Relaxed structures from a DFT study of these cases:
- interstitial C in Ta (P42/mnm)
- a neutral Ta vacancy in Ta (P42/mnm); the lowest of the inequivalent Ta sites
- C trapped at a vacancy in Ta (P42/mnm); the lowest of the inequivalent Ta sites
- C migration by the interstitial mechanism in Ta (P42/mnm)

They can include metastable forms, forms that only their symmetry keeps from distorting, and reference structures, such as a clean host or a free molecule. Many lattices were held, and may come from another functional. Learned potentials proposed many of the starting structures, and made any amorphous part.

A supercell (1 C and 120 Ta atoms), relaxed in r2SCAN:
121
Lattice="10.2208 10.2208 0 -10.2208 10.2208 0 0 10.2208 10.6167" pbc="T T T"
Ta -0.695 2.669 0.048
Ta 0.681 7.548 0.04
Ta 2.674 9.538 0.037
Ta 7.551 10.918 0.046
Ta -7.536 9.532 0.056
Ta 0.019 10.202 0.064
Ta -2.65 10.947 0.091
Ta -0.724 12.871 0.091
Ta 0.687 17.759 0.058
Ta 0.004 20.439 0.062
Ta -3.501 13.723 1.14
Ta 3.243 6.976 1.308
Ta -8.388 12.07 1.34
Ta 6.951 13.494 1.307
Ta 3.26 17.179 1.313
Ta -1.852 18.612 1.339
Ta -1.841 8.379 1.351
Ta 1.845 12.061 1.35
C -2.176 12.398 1.967
Ta -2.45 5.805 2.603
Ta -4.425 7.814 2.599
Ta -5.85 12.688 2.576
Ta 4.419 12.672 2.6
Ta 2.405 14.644 2.601
Ta -7.805 14.652 2.611
Ta 5.099 15.343 2.595
Ta -5.165 15.384 2.636
Ta -2.466 16.072 2.577
Ta -4.433 18.023 2.61
Ta -0.366 3.795 2.701
Ta 0.35 6.407 2.707
Ta 1.148 9.074 2.739
Ta -6.411 9.892 2.696
Ta 3.814 9.871 2.705
Ta 6.427 10.585 2.7
Ta -3.754 10.659 2.708
Ta -0.441 13.976 2.709
Ta 0.329 16.631 2.697
Ta 1.075 19.367 2.724
Ta -1.071 21.511 2.723
Ta -0.884 11.104 2.846
Ta -3.212 13.436 3.896
Ta -1.852 8.34 4.005
Ta 1.884 12.069 4.004
Ta 6.96 13.485 3.963
Ta -6.968 17.187 3.988
Ta 3.246 17.193 3.961
Ta -1.851 18.601 3.986
Ta 1.842 22.291 3.986
Ta 4.77 11.535 5.247
Ta -5.419 11.551 5.224
Ta 4.032 14.266 5.228
Ta 1.3 14.971 5.242
Ta -1.33 15.64 5.225
Ta 8.907 15.672 5.25
Ta 6.178 16.408 5.228
Ta 5.472 19.142 5.24
Ta -6.167 14.253 5.252
Ta -8.904 14.963 5.277
Ta -4.031 16.387 5.251
Ta 0.677 17.763 5.348
Ta -4.742 19.125 5.275
Ta 2.679 19.763 5.346
Ta 0.701 7.524 5.377
Ta 2.698 9.518 5.374
Ta 0.04 10.181 5.449
Ta -2.629 10.884 5.388
Ta -0.661 12.849 5.389
Ta 0.005 20.436 5.363
Ta -2.664 21.129 5.354
Ta -0.685 23.104 5.355
Ta -3.247 13.47 6.604
Ta 6.96 13.485 6.595
Ta -6.953 17.171 6.636
Ta 3.256 17.183 6.604
Ta -1.848 8.355 6.662
Ta 1.869 12.068 6.662
Ta -1.853 18.592 6.651
Ta 1.852 22.293 6.65
Ta 4.418 12.666 7.889
Ta 2.434 14.652 7.899
Ta -5.101 15.323 7.918
Ta 5.1 15.342 7.885
Ta -2.437 16.02 7.905
Ta 7.777 16.027 7.892
Ta -4.423 17.993 7.927
Ta 5.789 18.007 7.898
Ta 4.423 22.88 7.904
Ta 2.448 24.863 7.929
Ta -0.358 14.019 8.015
Ta 0.347 16.647 8.002
Ta 1.074 19.369 8.03
Ta -6.414 20.091 8.024
Ta 3.795 20.095 7.999
Ta -3.788 20.787 8.014
Ta 6.423 20.799 8.014
Ta -1.067 21.509 8.043
Ta -0.345 24.231 8.016
Ta 0.353 26.856 8.026
Ta 1.088 9.134 8.065
Ta -1.067 11.288 8.057
Ta -3.239 23.684 9.201
Ta 1.846 12.068 9.297
Ta -3.261 13.483 9.279
Ta -6.954 17.174 9.297
Ta 3.246 17.194 9.269
Ta -1.863 18.61 9.298
Ta 8.371 18.599 9.297
Ta 1.834 22.303 9.298
Ta 3.986 14.291 10.526
Ta 6.152 16.455 10.527
Ta -5.468 21.79 10.547
Ta -1.348 25.91 10.549
Ta 1.293 14.981 10.559
Ta -1.321 15.689 10.564
Ta -4.037 16.415 10.552
Ta 5.461 19.148 10.558
Ta -4.718 19.166 10.566
Ta 4.752 21.763 10.562
Ta 4.026 24.481 10.55
Ta 1.276 25.161 10.569

A supercell (1 C and 119 Ta atoms), relaxed in r2SCAN:
120
Lattice="10.2208 10.2208 0 -10.2208 10.2208 0 0 10.2208 10.6167" pbc="T T T"
Ta 1.249 4.702 0
Ta -1.35 5.397 0.032
Ta -4.769 8.916 0.04
Ta 5.577 8.998 0.021
Ta -5.466 11.533 0.029
Ta 4.798 11.573 0.047
Ta -6.195 14.273 0.035
Ta 1.285 14.996 0.045
Ta -1.323 15.712 0.04
Ta -4.036 16.435 0.041
Ta -4.076 6.234 0.07
Ta 3.98 14.295 0.078
Ta 3.257 6.938 1.31
Ta -1.856 8.349 1.317
Ta -8.284 12.081 1.304
Ta 1.84 12.062 1.323
Ta -3.249 13.495 1.329
Ta 3.226 17.197 1.343
Ta -1.846 18.707 1.308
Ta 6.852 13.528 1.394
Ta -0.385 3.709 2.473
Ta 0.339 6.36 2.604
Ta 1.087 9.12 2.567
Ta -6.423 9.885 2.613
Ta 3.815 9.869 2.597
Ta -3.794 10.58 2.605
Ta 6.442 10.585 2.561
Ta -1.067 11.288 2.572
Ta -0.37 14.022 2.634
Ta -7.795 14.624 2.645
Ta 0.341 16.656 2.627
Ta 1.068 19.369 2.606
Ta -2.449 5.782 2.684
Ta -4.439 7.791 2.706
Ta -5.774 12.678 2.689
Ta 4.39 12.666 2.706
Ta 2.413 14.653 2.706
Ta -5.101 15.333 2.666
Ta 5.074 15.356 2.721
Ta -2.436 16.049 2.691
Ta -4.425 18.004 2.656
Ta -1.071 21.471 2.678
Ta -1.846 8.343 3.948
Ta 1.873 22.262 3.946
Ta 1.855 12.068 3.968
Ta -3.229 13.47 4.002
Ta 6.929 13.473 4.003
Ta -6.969 17.163 3.967
Ta 3.24 17.183 4.011
Ta -1.852 18.604 3.96
Ta 0.692 7.512 5.24
Ta 2.695 9.508 5.25
Ta 0.038 10.176 5.172
Ta -2.63 10.881 5.229
Ta -0.678 23.112 5.236
Ta -0.657 12.851 5.294
Ta -6.17 14.247 5.334
Ta -8.907 14.957 5.303
Ta 8.9 15.667 5.333
Ta -4.031 16.383 5.333
Ta 0.663 17.743 5.301
Ta -4.739 19.118 5.318
Ta 2.675 19.748 5.274
Ta 0.005 20.43 5.285
Ta -2.662 21.13 5.272
Ta -5.424 11.543 5.372
Ta 4.767 11.527 5.351
Ta 4.028 14.259 5.369
Ta 1.294 14.957 5.376
Ta -1.338 15.626 5.388
Ta 6.176 16.405 5.373
Ta 5.468 19.137 5.37
Ta -1.866 8.348 6.616
Ta 1.904 12.026 6.64
Ta 6.975 13.496 6.639
Ta -6.974 17.179 6.616
Ta -1.847 18.591 6.638
Ta 1.837 22.287 6.621
Ta -3.224 13.41 6.709
Ta 3.224 17.178 6.656
Ta -0.919 11.076 7.733
Ta 1.141 9.073 7.895
Ta 1.069 19.342 7.923
Ta -6.4 20.09 7.927
Ta 3.801 20.107 7.928
Ta -3.786 20.799 7.921
Ta -1.067 21.506 7.915
Ta -0.373 24.238 7.908
Ta 0.348 26.854 7.917
Ta 4.456 12.684 7.993
Ta 2.392 14.614 8.008
Ta 5.104 15.348 8.009
Ta -5.174 15.381 7.963
Ta -2.464 16.032 8.029
Ta 7.78 16.052 8.003
Ta 0.315 16.567 7.958
Ta -4.434 18.013 7.988
Ta 5.778 18.029 8.012
Ta 6.454 20.869 7.968
Ta 4.35 22.903 8.02
Ta 2.402 24.868 7.987
Ta -0.508 13.856 8.182
C -2.278 12.354 8.567
Ta 1.966 12.069 9.283
Ta -6.991 17.194 9.299
Ta 3.235 17.16 9.298
Ta -1.853 18.575 9.282
Ta 8.374 18.704 9.275
Ta 1.826 22.278 9.275
Ta -3.254 23.723 9.299
Ta -3.553 13.722 9.455
Ta 7.757 21.429 10.536
Ta 0.058 10.357 10.571
Ta 0.675 17.737 10.587
Ta -7.572 19.744 10.586
Ta 2.705 19.746 10.572
Ta 0.003 20.423 10.571
Ta -2.667 21.132 10.576
Ta -0.69 23.111 10.578
Ta 0.65 28.031 10.581

A supercell (1 C and 119 Ta atoms), relaxed in r2SCAN:
120
Lattice="10.2208 10.2208 0 -10.2208 10.2208 0 0 10.2208 10.6167" pbc="T T T"
Ta -1.272 5.496 0.035
Ta -5.432 11.475 0.025
Ta 4.727 11.494 0.037
Ta -1.255 15.653 0.022
Ta 1.326 4.604 0.052
Ta -4.026 6.176 0.071
Ta -4.74 8.878 0.054
Ta 5.617 8.895 0.053
Ta -6.109 14.081 0.096
Ta 4.044 14.248 0.072
Ta 1.343 14.96 0.053
Ta -3.86 16.33 0.094
Ta 3.542 6.672 0.709
Ta -1.816 8.354 1.324
Ta -8.354 12.028 1.321
Ta 1.868 12.037 1.324
Ta -3.206 13.429 1.344
Ta 6.958 13.486 1.333
Ta -1.808 18.577 1.322
Ta 3.28 17.16 1.362
C 2.285 7.938 1.767
Ta 0.438 6.453 2.532
Ta 3.766 9.783 2.538
Ta -0.308 3.795 2.595
Ta 0.95 9.271 2.639
Ta -6.412 9.834 2.631
Ta 6.426 10.528 2.596
Ta -3.798 10.553 2.617
Ta -1.109 11.328 2.598
Ta -0.334 14.019 2.616
Ta -7.736 14.607 2.631
Ta -5.087 15.308 2.646
Ta 0.389 16.633 2.629
Ta -4.388 17.957 2.633
Ta 1.09 19.353 2.605
Ta -1.06 21.501 2.59
Ta -2.404 5.787 2.696
Ta -4.418 7.761 2.737
Ta -5.774 12.633 2.716
Ta 4.435 12.625 2.699
Ta 2.459 14.637 2.737
Ta 5.118 15.323 2.735
Ta -2.411 15.997 2.713
Ta 3.181 7.038 3.736
Ta -1.868 8.372 3.977
Ta 1.849 12.087 3.977
Ta -3.261 13.484 4.006
Ta 6.96 13.483 3.996
Ta -1.846 18.592 3.961
Ta 1.85 22.284 3.96
Ta 3.279 17.16 4.095
Ta 0.67 7.579 5.24
Ta 2.641 9.549 5.243
Ta -0.018 20.458 5.245
Ta -0.024 10.243 5.302
Ta -2.69 10.917 5.284
Ta -0.696 12.909 5.282
Ta -6.196 14.28 5.339
Ta -8.901 15.015 5.274
Ta -4.059 16.416 5.34
Ta 0.688 17.781 5.283
Ta -4.797 19.121 5.277
Ta 2.66 19.751 5.284
Ta -2.694 21.139 5.251
Ta -0.699 23.133 5.251
Ta -5.485 11.536 5.37
Ta 4.736 11.543 5.356
Ta 4.032 14.29 5.431
Ta 1.322 14.989 5.404
Ta -1.316 15.704 5.367
Ta 8.897 15.704 5.354
Ta 6.153 16.408 5.431
Ta 5.451 19.119 5.405
Ta -1.896 8.366 6.636
Ta 1.854 12.114 6.636
Ta -3.264 13.485 6.648
Ta 6.927 13.514 6.64
Ta -6.991 17.21 6.559
Ta -1.888 18.596 6.617
Ta 1.843 22.326 6.617
Ta 3.133 17.305 6.903
Ta 0.993 19.449 7.841
Ta 1.071 9.148 7.902
Ta -1.076 11.295 7.916
Ta -0.339 14.026 7.927
Ta 0.223 16.698 7.889
Ta -6.435 20.109 7.894
Ta 3.741 20.217 7.892
Ta -3.815 20.816 7.905
Ta 6.415 20.778 7.93
Ta -1.09 21.529 7.901
Ta -0.376 24.256 7.903
Ta 0.331 26.876 7.893
Ta 4.418 12.708 8.003
Ta -5.14 15.359 7.991
Ta -2.488 16.017 8.011
Ta 7.733 16.024 8.001
Ta -4.453 18.025 7.972
Ta 4.424 22.929 8.011
Ta 2.414 24.894 7.969
Ta 2.416 14.742 8.098
Ta 5.059 15.381 8.149
Ta 5.699 18.024 8.098
Ta 1.855 12.053 9.269
Ta -3.278 13.499 9.314
Ta -6.961 17.18 9.286
Ta -1.844 18.572 9.276
Ta 8.386 18.587 9.269
Ta 1.871 22.286 9.276
Ta -3.241 23.684 9.304
Ta 0.783 17.722 10.503
Ta 2.722 19.662 10.509
Ta 0.019 10.201 10.569
Ta -0.701 12.876 10.572
Ta -7.533 19.723 10.575
Ta 0.02 20.422 10.567
Ta -2.643 21.097 10.568
Ta 7.566 21.143 10.573
Ta -0.655 23.084 10.567
Ta 0.717 27.975 10.575

A supercell (1 C and 119 Ta atoms), relaxed in r2SCAN:
120
Lattice="10.2208 10.2208 0 -10.2208 10.2208 0 0 10.2208 10.6167" pbc="T T T"
Ta -1.282 5.336 0.015
Ta -4.014 6.175 0.007
Ta 0.689 7.499 -0.001
Ta 0.013 10.196 0.014
Ta -2.616 10.907 0.022
Ta 7.601 11.037 0.032
Ta 4.766 11.536 -0.001
Ta -0.654 12.912 0.018
Ta 0.659 17.915 0.019
Ta 0.032 0.363 0.078
Ta -7.949 12.191 1.182
Ta 3.253 6.946 1.312
Ta -1.834 8.309 1.337
Ta 1.84 12.067 1.331
Ta -3.2 13.503 1.33
Ta 6.844 13.502 1.321
Ta 3.244 17.214 1.319
Ta -1.866 18.698 1.337
C 0.526 21.753 2.062
Ta -0.313 3.578 2.429
Ta -2.417 5.728 2.629
Ta 0.349 6.324 2.64
Ta -6.374 9.887 2.615
Ta -7.75 14.651 2.619
Ta 2.417 14.662 2.64
Ta 0.354 16.698 2.642
Ta -4.445 17.989 2.65
Ta 1.079 19.483 2.639
Ta -4.409 7.766 2.651
Ta 1.057 9.104 2.659
Ta 3.756 9.848 2.663
Ta 6.321 10.547 2.665
Ta -3.749 10.552 2.652
Ta -1.049 11.294 2.667
Ta -5.68 12.682 2.692
Ta 4.369 12.668 2.65
Ta -0.355 14.042 2.685
Ta -5.083 15.34 2.651
Ta 5.088 15.349 2.65
Ta -2.424 16.053 2.656
Ta -1.303 21.4 2.864
Ta 1.797 22.265 3.907
Ta -1.839 8.338 3.974
Ta 1.827 12.068 3.976
Ta -3.221 13.503 4.009
Ta 6.894 13.452 3.98
Ta -6.983 17.164 3.983
Ta 3.253 17.203 3.975
Ta -1.893 18.583 4.004
Ta 0.671 7.508 5.306
Ta 2.639 9.507 5.323
Ta -0.01 10.207 5.303
Ta -2.672 10.912 5.311
Ta -5.488 11.527 5.331
Ta 4.714 11.516 5.293
Ta -6.189 14.252 5.318
Ta 4.034 14.266 5.281
Ta -8.925 14.92 5.264
Ta 1.311 14.989 5.305
Ta -1.314 15.686 5.33
Ta 8.9 15.66 5.279
Ta -4.036 16.394 5.313
Ta 6.188 16.409 5.3
Ta 0.679 17.778 5.306
Ta -4.791 19.104 5.305
Ta 5.461 19.133 5.307
Ta 2.648 19.776 5.28
Ta -0.726 23.094 5.309
Ta -0.679 12.901 5.353
Ta -0.043 20.437 5.39
Ta -2.725 21.11 5.399
Ta 1.868 12.038 6.637
Ta 6.967 13.514 6.625
Ta -6.97 17.17 6.63
Ta 3.252 17.198 6.617
Ta 1.82 22.285 6.639
Ta -1.851 8.392 6.651
Ta -3.28 13.463 6.662
Ta -1.838 18.563 6.674
Ta -1.082 11.263 7.899
Ta 4.475 12.688 7.927
Ta 2.446 14.642 7.939
Ta 5.13 15.355 7.944
Ta 1.056 9.176 7.987
Ta -5.124 15.34 7.967
Ta -2.432 15.983 8.001
Ta 7.798 16.061 7.958
Ta 0.353 16.585 7.961
Ta -4.416 17.99 7.966
Ta 5.801 18.015 7.958
Ta 1.076 19.351 7.975
Ta -6.41 20.087 7.96
Ta 3.796 20.087 7.95
Ta -3.784 20.792 8.012
Ta 6.424 20.808 8.008
Ta -1.06 21.522 8.015
Ta 4.405 22.889 7.972
Ta -0.358 24.259 7.963
Ta 2.427 24.87 7.952
Ta 0.357 26.894 7.999
Ta -0.366 13.933 8.113
Ta 1.984 12.082 9.223
Ta -3.33 13.517 9.326
Ta -6.98 17.204 9.293
Ta 3.259 17.173 9.282
Ta -1.842 18.545 9.306
Ta 8.388 18.712 9.305
Ta 1.85 22.287 9.286
Ta -3.215 23.727 9.292
Ta 4.112 14.297 10.575
Ta 1.337 14.926 10.591
Ta 6.209 16.432 10.605
Ta -4.734 19.117 10.612
Ta 5.499 19.157 10.612
Ta 2.676 19.74 10.612
Ta -7.547 19.78 10.588
Ta -5.36 21.761 10.576
Ta 4.039 24.498 10.612
Ta 1.319 25.266 10.605
Ta -1.287 25.972 10.615
